Task: estimate the DD-PBE0 on HSE06 geometries result for O substituting for C paired with S substituting for C (O_C–S_C) in 4H-silicon carbide (space group P6₃mc) (4H polytype, charge +1, spin 1/2, on the hexagonal site of C and the hexagonal site of C, about C1 symmetry, nucleus: Si with 3 C at 1.83 to 1.85 Å and 1 S at 2.18 Å, 3.05 Å from the atom with the most spin) (remark: probably depends on the cell's size; sensitive to the k-mesh; rough, as it's sensitive to the k-mesh; the isotropic part lacks core polarization).
Answer: A_iso(²⁹Si) -6.64 MHz and anisotropic part b of the silicon-29 hyperfine interaction (where A∥ = a + 2b) -5.08 MHz

Q: What does r2SCAN on HSE06 geometries give for a substitutional Ga dopant paired with a substitutional Pt dopant (Ga_Si–Pt_Si) in silicon (charge 0, spin 1/2, about Cs symmetry, nucleus: Si with 3 Si at 2.34 to 2.36 Å and 1 Ga at 2.39 Å, 4.01 Å from the atom with the most spin) (remark: the isotropic part lacks core polarization)?
A: The A_iso(²⁹Si) is -31.8 MHz and the anisotropic part b of the silicon-29 hyperfine interaction (where A∥ = a + 2b) is -5.79 MHz.